Within scalar-relativistic MP2, a two-atom system of uncharged Ni and W in free space (head-on approach along the lowest potential curve found, at the stated c.m. energy) (remark: not checked against measurements; lacks spin-orbit coupling, which matters here; less sure, as one determinant describes the pair poorly; far from CCSD(T), as second order isn't enough) is found to have a turning-point distance for a collision energy of 1 eV of 1.643 Å, a turning-point distance for a collision energy of 3 eV of 1.591 Å and a turning-point distance for a collision energy of 30 eV of 1.267 Å.